Relaxed structures from a DFT study of interstitial Ag at the perfect screw dislocation in Ge (Fd-3m)

They can include metastable forms and reference structures, such as a clean host or a free molecule. Learned potentials proposed many of the starting structures, and made any amorphous part.

The defect in the dipole's cell (AgGe576, net moment 1 μB), relaxed in r2SCAN:
577
Lattice="21.2816 -19.7002 2.0054 20.7081 19.7002 -2.014 0 0 16.0607" pbc="T T T"
Ge 30.176 10.257 -1.018
Ge 27.842 9.487 -0.792
Ge 13.886 9.352 -0.683
Ge 25.508 6.246 -0.621
Ge 13.875 6.894 -0.641
Ge 16.2 10.204 -0.56
Ge 23.177 10.298 -0.585
Ge 25.491 13.595 -0.613
Ge 18.556 6.142 -0.495
Ge 20.868 6.992 -0.501
Ge 20.861 9.451 -0.526
Ge 16.199 12.665 -0.51
Ge 23.17 12.757 -0.518
Ge 18.511 13.513 -0.453
Ge 18.582 3.685 -0.37
Ge 18.496 15.971 -0.312
Ge 20.795 16.83 -0.304
Ge 40.809 0.412 0.014
Ge 20.718 19.284 -0.049
Ge 5.838 0.475 0.084
Ge 30.018 0.553 0.21
Ge 14.107 -2.94 0.347
Ge 5.716 2.923 0.373
Ge 36.071 3.63 0.396
Ge 27.731 -2.65 0.475
Ge 33.754 2.769 0.516
Ge 8.05 3.666 0.631
Ge 11.827 -6.295 0.733
Ge 11.832 -3.877 0.65
Ge 8.053 6.144 0.743
Ge 31.358 6.981 0.861
Ge 31.363 9.44 0.938
Ge 30.455 -9.394 1.041
Ge 9.474 -6.983 1.073
Ge 30.45 -6.894 1.051
Ge 10.375 6.926 1.108
Ge 10.381 9.387 1.055
Ge 28.993 3.876 1.248
Ge 29.005 6.293 1.185
Ge 32.792 -6.168 1.32
Ge 12.711 10.183 1.28
Ge 26.68 10.297 1.27
Ge 26.677 12.764 1.34
Ge 7.064 -2.772 1.433
Ge 12.758 2.787 1.404
Ge 15.058 6.1 1.41
Ge 24.35 7.04 1.416
Ge 24.349 9.493 1.404
Ge 32.719 -3.695 1.46
Ge 26.661 3.068 1.477
Ge 15.073 3.639 1.544
Ge 22.039 6.186 1.512
Ge 17.375 6.943 1.491
Ge 17.371 9.402 1.46
Ge 19.685 10.249 1.487
Ge 19.675 12.707 1.545
Ge 15.031 13.486 1.49
Ge 21.987 13.553 1.52
Ge 4.752 -3.637 1.562
Ge 22.055 3.728 1.627
Ge 35.07 -2.925 1.669
Ge 10.752 -0.569 1.663
Ge 26.528 0.655 1.713
Ge 19.752 2.868 1.67
Ge 21.955 16.009 1.672
Ge 34.968 -0.474 1.915
Ge 24.325 -0.346 1.886
Ge 19.821 0.414 1.935
Ge 17.526 -0.449 2.006
Ge 2.291 0.443 1.989
Ge 12.971 0.361 1.953
Ge 37.295 0.382 2.005
Ge 6.973 -0.338 2.113
Ge 22.099 -3.691 2.21
Ge 17.575 -2.906 2.24
Ge 24.351 -2.811 2.167
Ge 20.04 -16.832 2.276
Ge 22.347 -15.977 2.296
Ge 22.325 -13.518 2.43
Ge 19.944 -7 2.42
Ge 22.252 -6.143 2.427
Ge 15.274 -3.754 2.359
Ge 37.254 2.832 2.356
Ge 4.544 3.74 2.387
Ge 17.657 -12.762 2.469
Ge 24.64 -12.676 2.512
Ge 17.645 -10.302 2.518
Ge 24.645 -10.213 2.545
Ge 19.962 -9.458 2.474
Ge 15.299 -6.21 2.507
Ge 15.336 -13.603 2.56
Ge 26.993 -6.908 2.649
Ge 10.623 -2.894 2.599
Ge 32.555 3.65 2.647
Ge 12.988 -9.492 2.724
Ge 26.968 -9.373 2.699
Ge 12.988 -7.043 2.728
Ge 30.115 0.585 2.846
Ge 9.203 3.004 2.765
Ge 32.551 6.117 2.788
Ge 27.828 -2.616 3.021
Ge 9.104 0.594 3.045
Ge 30.18 10.271 3.005
Ge 29.344 -6.185 3.133
Ge 8.301 -6.127 3.154
Ge 30.208 2.995 3.161
Ge 11.559 6.098 3.193
Ge 34.003 -7.062 3.312
Ge 8.314 -3.653 3.276
Ge 11.557 3.63 3.316
Ge 27.85 7.031 3.258
Ge 13.877 9.386 3.336
Ge 27.849 9.489 3.256
Ge 25.514 6.252 3.424
Ge 13.881 6.922 3.379
Ge 23.173 10.288 3.436
Ge 25.485 13.582 3.391
Ge 25.514 3.808 3.514
Ge 18.547 6.136 3.52
Ge 20.862 6.986 3.516
Ge 20.856 9.444 3.49
Ge 16.198 10.215 3.455
Ge 16.195 12.674 3.506
Ge 23.166 12.746 3.498
Ge 36.312 -3.754 3.633
Ge 31.799 -2.93 3.638
Ge 3.548 -2.833 3.633
Ge 27.879 -0.2 3.553
Ge 16.261 2.818 3.607
Ge 18.571 3.676 3.645
Ge 18.506 13.522 3.565
Ge 38.612 -2.902 3.712
Ge 23.223 2.924 3.655
Ge 18.48 15.982 3.709
Ge 20.782 16.834 3.717
Ge 23.262 0.469 3.906
Ge 3.378 -0.389 3.986
Ge 20.985 -0.406 3.968
Ge 38.537 -0.445 3.952
Ge 16.301 0.372 3.965
Ge 33.948 0.377 4.049
Ge 40.838 0.41 3.997
Ge 20.695 19.288 3.995
Ge 29.603 -3.886 4.074
Ge 25.729 -3.61 4.091
Ge 13.985 -0.494 4.085
Ge 5.636 0.46 4.065
Ge 21.024 -2.862 4.223
Ge 23.521 -16.804 4.275
Ge 18.861 -16.02 4.317
Ge 18.732 -3.727 4.27
Ge 21.154 -12.711 4.446
Ge 18.784 -6.184 4.421
Ge 14.107 -2.94 4.369
Ge 31.732 -0.563 4.361
Ge 5.712 2.922 4.391
Ge 36.07 3.653 4.428
Ge 18.836 -13.559 4.456
Ge 25.809 -13.505 4.522
Ge 21.147 -10.249 4.484
Ge 16.48 -9.485 4.542
Ge 23.468 -9.4 4.528
Ge 16.473 -7.026 4.503
Ge 23.458 -6.931 4.467
Ge 14.17 -12.781 4.616
Ge 25.783 -6.071 4.559
Ge 11.776 -3.687 4.63
Ge 33.752 2.81 4.569
Ge 28.132 -12.701 4.706
Ge 14.167 -10.327 4.682
Ge 28.147 -10.247 4.73
Ge 11.782 -6.165 4.737
Ge 7.993 3.851 4.69
Ge 8.009 6.269 4.78
Ge 31.365 6.955 4.865
Ge 31.361 9.421 4.948
Ge 30.512 -9.593 5.064
Ge 30.546 -7.179 5.075
Ge 9.468 -6.964 5.101
Ge 10.404 9.35 5.125
Ge 29.05 6.154 5.209
Ge 10.377 6.907 5.151
Ge 32.868 -6.329 5.331
Ge 29.064 3.673 5.291
Ge 12.721 10.178 5.339
Ge 26.662 10.32 5.286
Ge 7.072 -2.815 5.415
Ge 15.053 6.087 5.425
Ge 24.344 7.031 5.447
Ge 24.343 9.487 5.43
Ge 26.658 12.775 5.361
Ge 33.049 -3.905 5.483
Ge 12.761 2.756 5.452
Ge 26.721 2.953 5.48
Ge 22.032 6.185 5.531
Ge 17.37 6.939 5.508
Ge 17.366 9.402 5.475
Ge 19.683 10.25 5.502
Ge 15.043 13.477 5.526
Ge 21.992 13.559 5.534
Ge 4.755 -3.658 5.564
Ge 15.077 3.62 5.562
Ge 22.051 3.727 5.647
Ge 19.677 12.71 5.559
Ge 35.26 -2.934 5.698
Ge 9.067 0.547 5.686
Ge 26.823 0.49 5.738
Ge 19.746 2.869 5.684
Ge 21.96 16.018 5.685
Ag 27.618 -2.315 5.81
Ge 24.499 -0.364 5.903
Ge 19.806 0.413 5.925
Ge 17.527 -0.453 5.973
Ge 35.194 -0.466 5.956
Ge 6.852 -0.388 5.979
Ge 37.449 0.389 6.025
Ge 12.846 0.321 6.113
Ge 2.287 0.442 6.057
Ge 22.276 -3.684 6.22
Ge 24.627 -2.821 6.194
Ge 20.047 -16.836 6.284
Ge 22.353 -15.989 6.305
Ge 17.573 -2.907 6.255
Ge 22.328 -13.529 6.442
Ge 19.962 -6.988 6.438
Ge 22.279 -6.138 6.447
Ge 15.272 -3.76 6.384
Ge 37.283 2.831 6.363
Ge 4.54 3.742 6.399
Ge 17.662 -12.749 6.489
Ge 24.643 -12.689 6.523
Ge 17.656 -10.289 6.534
Ge 19.974 -9.447 6.491
Ge 15.3 -6.216 6.516
Ge 15.344 -13.588 6.589
Ge 24.637 -10.231 6.552
Ge 26.972 -6.954 6.637
Ge 9.202 2.867 6.637
Ge 12.982 -9.494 6.708
Ge 26.964 -9.422 6.699
Ge 12.979 -7.035 6.693
Ge 29.551 -3.942 6.703
Ge 32.515 3.637 6.699
Ge 10.619 -3.023 6.763
Ge 32.528 6.113 6.815
Ge 29.348 -6.343 7.004
Ge 31.734 -0.655 6.996
Ge 30.175 10.251 7.014
Ge 10.72 -0.616 7.051
Ge 8.278 -6.124 7.181
Ge 11.541 6.076 7.226
Ge 27.841 7.024 7.22
Ge 27.841 9.477 7.239
Ge 8.271 -3.655 7.326
Ge 30.202 2.863 7.332
Ge 11.517 3.611 7.317
Ge 34.014 -7.068 7.386
Ge 31.766 -3.071 7.362
Ge 25.53 6.184 7.421
Ge 13.876 6.888 7.397
Ge 13.889 9.344 7.36
Ge 25.487 13.596 7.419
Ge 25.547 3.717 7.524
Ge 18.551 6.145 7.537
Ge 20.864 6.994 7.534
Ge 20.857 9.453 7.508
Ge 16.2 10.202 7.478
Ge 23.173 10.301 7.453
Ge 16.202 12.662 7.533
Ge 23.166 12.76 7.519
Ge 3.565 -2.835 7.639
Ge 16.274 2.828 7.632
Ge 18.511 13.513 7.585
Ge 36.356 -3.767 7.701
Ge 23.23 2.897 7.656
Ge 18.578 3.688 7.662
Ge 18.502 15.971 7.743
Ge 20.798 16.832 7.74
Ge 38.634 -2.904 7.771
Ge 27.861 -0.422 7.881
Ge 33.858 0.316 7.912
Ge 23.273 0.438 7.877
Ge 3.518 -0.387 8.009
Ge 20.973 -0.418 7.952
Ge 38.537 -0.448 8.022
Ge 16.436 0.382 7.969
Ge 40.816 0.414 8.042
Ge 20.718 19.287 7.985
Ge 14.179 -0.472 8.063
Ge 5.836 0.475 8.115
Ge 21.093 -2.872 8.209
Ge 23.514 -16.801 8.301
Ge 18.878 -16.012 8.328
Ge 18.774 -3.723 8.265
Ge 25.799 -3.664 8.307
Ge 30.058 0.537 8.286
Ge 18.784 -6.182 8.432
Ge 14.098 -2.936 8.38
Ge 5.713 2.924 8.404
Ge 36.075 3.627 8.43
Ge 18.845 -13.556 8.468
Ge 25.81 -13.5 8.546
Ge 21.158 -12.714 8.457
Ge 21.149 -10.256 8.497
Ge 23.467 -9.415 8.543
Ge 16.468 -7.027 8.518
Ge 23.464 -6.955 8.48
Ge 28.159 -2.863 8.516
Ge 14.152 -12.772 8.636
Ge 16.477 -9.486 8.557
Ge 25.788 -6.121 8.587
Ge 33.76 2.757 8.552
Ge 14.15 -10.304 8.695
Ge 11.825 -3.878 8.682
Ge 8.046 3.669 8.664
Ge 28.124 -12.671 8.773
Ge 28.134 -10.219 8.775
Ge 11.825 -6.297 8.765
Ge 8.049 6.148 8.779
Ge 31.353 6.967 8.892
Ge 31.36 9.429 8.969
Ge 30.49 -9.516 9.074
Ge 30.51 -7.072 9.081
Ge 9.472 -6.988 9.104
Ge 10.376 9.385 9.132
Ge 29 6.268 9.215
Ge 10.369 6.925 9.17
Ge 32.813 -6.206 9.346
Ge 28.993 3.844 9.279
Ge 12.71 10.175 9.323
Ge 26.679 10.291 9.297
Ge 12.751 2.794 9.447
Ge 15.056 6.101 9.448
Ge 24.358 7.014 9.439
Ge 24.352 9.475 9.43
Ge 26.675 12.76 9.369
Ge 32.84 -3.727 9.497
Ge 7.058 -2.771 9.465
Ge 26.716 2.892 9.533
Ge 22.041 6.175 9.538
Ge 17.372 6.945 9.525
Ge 17.368 9.403 9.497
Ge 19.682 10.251 9.521
Ge 15.024 13.48 9.532
Ge 4.745 -3.636 9.595
Ge 15.069 3.641 9.577
Ge 19.673 12.709 9.583
Ge 21.983 13.559 9.555
Ge 35.151 -2.944 9.693
Ge 10.746 -0.568 9.692
Ge 19.754 2.862 9.694
Ge 22.061 3.714 9.652
Ge 21.955 16.014 9.714
Ge 26.627 0.412 9.821
Ge 34.997 -0.492 9.943
Ge 24.359 -0.403 9.942
Ge 17.527 -0.452 10.03
Ge 2.291 0.446 10.022
Ge 12.964 0.366 9.985
Ge 19.826 0.406 9.955
Ge 37.31 0.379 10.035
Ge 6.97 -0.337 10.146
Ge 20.043 -16.832 10.305
Ge 22.348 -15.978 10.326
Ge 22.249 -3.7 10.262
Ge 17.584 -2.91 10.251
Ge 24.566 -2.849 10.257
Ge 19.958 -6.999 10.448
Ge 15.278 -3.757 10.377
Ge 37.259 2.828 10.387
Ge 4.545 3.746 10.419
Ge 22.323 -13.52 10.46
Ge 17.659 -12.762 10.5
Ge 24.638 -12.681 10.541
Ge 17.651 -10.301 10.548
Ge 19.969 -9.458 10.503
Ge 15.299 -6.212 10.535
Ge 22.274 -6.155 10.456
Ge 15.338 -13.605 10.592
Ge 24.638 -10.221 10.572
Ge 10.614 -2.894 10.627
Ge 26.956 -9.382 10.73
Ge 26.971 -6.925 10.666
Ge 32.546 3.635 10.683
Ge 12.986 -9.498 10.754
Ge 12.987 -7.047 10.758
Ge 29.411 -3.733 10.819
Ge 9.2 3.008 10.798
Ge 32.545 6.106 10.821
Ge 30.085 0.567 10.934
Ge 29.319 -6.182 10.99
Ge 30.176 10.266 11.033
Ge 9.101 0.597 11.075
Ge 8.299 -6.129 11.183
Ge 30.193 2.984 11.206
Ge 11.552 6.109 11.246
Ge 8.31 -3.655 11.305
Ge 27.845 7.02 11.282
Ge 27.846 9.48 11.282
Ge 33.998 -7.072 11.351
Ge 11.551 3.638 11.363
Ge 25.521 6.207 11.437
Ge 13.878 6.925 11.419
Ge 13.873 9.39 11.379
Ge 25.487 13.582 11.419
Ge 31.664 -2.952 11.523
Ge 25.531 3.748 11.523
Ge 18.548 6.132 11.547
Ge 20.862 6.983 11.539
Ge 20.859 9.441 11.516
Ge 16.195 10.215 11.493
Ge 23.173 10.289 11.455
Ge 16.187 12.675 11.546
Ge 23.168 12.746 11.523
Ge 16.259 2.816 11.635
Ge 18.499 13.523 11.602
Ge 36.292 -3.761 11.701
Ge 3.548 -2.83 11.67
Ge 23.224 2.903 11.676
Ge 18.57 3.673 11.667
Ge 38.595 -2.907 11.769
Ge 27.942 -0.378 11.804
Ge 18.467 15.983 11.756
Ge 20.773 16.836 11.758
Ge 23.258 0.449 11.931
Ge 3.378 -0.386 12.019
Ge 20.979 -0.416 11.989
Ge 38.536 -0.448 11.989
Ge 16.296 0.369 11.987
Ge 40.836 0.409 12.031
Ge 20.693 19.289 12.03
Ge 13.98 -0.496 12.111
Ge 33.96 0.363 12.067
Ge 5.635 0.465 12.098
Ge 21.029 -2.874 12.212
Ge 23.523 -16.801 12.307
Ge 18.864 -16.022 12.348
Ge 18.734 -3.734 12.273
Ge 31.747 -0.593 12.339
Ge 18.786 -6.189 12.446
Ge 25.741 -3.642 12.363
Ge 14.101 -2.943 12.385
Ge 5.713 2.928 12.422
Ge 18.835 -13.563 12.487
Ge 21.152 -12.717 12.478
Ge 21.143 -10.256 12.516
Ge 16.473 -7.031 12.53
Ge 23.452 -6.952 12.499
Ge 36.066 3.646 12.457
Ge 25.809 -13.498 12.554
Ge 14.165 -12.789 12.647
Ge 16.479 -9.49 12.57
Ge 23.462 -9.414 12.562
Ge 25.772 -6.106 12.609
Ge 28.064 -2.792 12.59
Ge 33.749 2.797 12.597
Ge 28.131 -12.685 12.741
Ge 14.164 -10.333 12.711
Ge 11.771 -3.689 12.653
Ge 7.993 3.86 12.721
Ge 28.134 -10.228 12.763
Ge 11.779 -6.168 12.764
Ge 8.007 6.28 12.808
Ge 31.357 6.953 12.895
Ge 31.356 9.419 12.977
Ge 30.465 -9.464 13.084
Ge 9.465 -6.968 13.129
Ge 30.474 -7.003 13.073
Ge 10.366 9.44 13.146
Ge 29.041 6.156 13.24
Ge 10.358 6.971 13.179
Ge 32.832 -6.311 13.347
Ge 29.035 3.678 13.326
Ge 26.662 10.319 13.311
Ge 7.075 -2.813 13.445
Ge 24.34 7.036 13.447
Ge 24.343 9.489 13.442
Ge 12.703 10.204 13.368
Ge 26.66 12.774 13.388
Ge 32.842 -3.894 13.481
Ge 12.765 2.749 13.482
Ge 26.686 2.962 13.539
Ge 15.057 6.085 13.455
Ge 17.375 6.936 13.537
Ge 17.372 9.398 13.504
Ge 19.688 10.247 13.529
Ge 4.761 -3.659 13.594
Ge 15.08 3.618 13.593
Ge 22.031 6.184 13.551
Ge 19.681 12.707 13.586
Ge 15.018 13.488 13.555
Ge 21.995 13.558 13.561
Ge 35.114 -2.942 13.716
Ge 9.069 0.549 13.715
Ge 19.741 2.867 13.705
Ge 22.045 3.727 13.66
Ge 21.969 16.017 13.712
Ge 26.767 0.524 13.774
Ge 24.461 -0.368 13.941
Ge 19.792 0.412 13.94
Ge 17.515 -0.456 13.993
Ge 35.177 -0.474 13.99
Ge 6.854 -0.386 14.008
Ge 12.85 0.317 14.145
Ge 2.287 0.444 14.091
Ge 37.436 0.379 14.057
Ge 24.442 -2.824 14.232
Ge 20.047 -16.837 14.316
Ge 22.353 -15.988 14.337
Ge 22.162 -3.692 14.254
Ge 17.555 -2.911 14.256
Ge 15.26 -3.764 14.397
Ge 37.277 2.825 14.393
Ge 4.542 3.748 14.432
Ge 22.329 -13.528 14.474
Ge 17.658 -12.754 14.519
Ge 19.967 -9.453 14.522
Ge 19.953 -6.995 14.47
Ge 15.296 -6.22 14.541
Ge 22.267 -6.146 14.475
Ge 15.34 -13.594 14.619
Ge 24.644 -12.684 14.558
Ge 17.65 -10.295 14.565
Ge 24.634 -10.225 14.59
Ge 12.978 -9.496 14.737
Ge 26.96 -9.409 14.742
Ge 12.976 -7.037 14.72
Ge 26.947 -6.941 14.676
Ge 9.204 2.87 14.662
Ge 32.505 3.641 14.724
Ge 10.623 -3.023 14.792
Ge 32.524 6.116 14.844
Ge 29.218 -3.629 14.855
Ge 29.257 -6.108 14.99
Ge 31.712 -0.613 14.977
Ge 10.723 -0.616 15.082
Ge 8.279 -6.124 15.209
Ge 11.542 6.084 15.229
Ge 11.518 3.616 15.335
Ge 27.838 7.038 15.25
Ge 33.982 -7.04 15.412
Ge 8.275 -3.655 15.354
Ge 31.584 -3.009 15.377
Ge 30.185 2.884 15.357
Ge 25.5 3.807 15.528
Ge 36.267 -3.754 15.718
Ge 3.572 -2.836 15.667
Ge 16.279 2.825 15.661
Ge 23.207 2.921 15.681
Ge 38.575 -2.903 15.798
Ge 27.747 -0.269 15.9
Ge 33.835 0.33 15.935
Ge 23.229 0.465 15.893
Ge 3.521 -0.388 16.039
Ge 20.938 -0.407 15.976
Ge 16.439 0.379 15.998
Ge 14.184 -0.478 16.093
Ge 38.525 -0.448 16.056
Ge 20.985 -2.864 16.222
Ge 23.516 -16.798 16.333
Ge 18.701 -3.726 16.287
Ge 25.539 -3.65 16.288
Ge 18.872 -16.017 16.359
Ge 18.841 -13.56 16.499
Ge 21.155 -12.716 16.488
Ge 21.143 -10.257 16.53
Ge 16.459 -7.031 16.548
Ge 23.449 -6.953 16.522
Ge 18.771 -6.184 16.461
Ge 25.814 -13.493 16.579
Ge 16.471 -9.489 16.588
Ge 23.46 -9.413 16.579
Ge 25.765 -6.098 16.625
Ge 14.149 -12.773 16.665
Ge 14.145 -10.305 16.725
Ge 28.13 -12.662 16.805
Ge 28.137 -10.206 16.804
